Simulation summary

non-crystalline InGaZnO₄, O atom (bonded to 2 In and 1 Ga; 3.59 Å from the defect) at an O vacancy holding two H (charge +2; as one H on metal and a hydroxyl; the missing O was bonded to 3 In and 1 Zn; nearest metals In at 1.8 Å, Zn at 2.0 Å, In at 2.4 Å, In at 2.6 Å and Ga at 3.5 Å); r2SCAN (remark: such values missed their lab check; a learned potential made the glass; includes a lasting rearrangement of the glass); NQCC C_Q for ¹⁷O: 5.81 MHz; asymmetry parameter of the nuclear quadrupole interaction: 0.30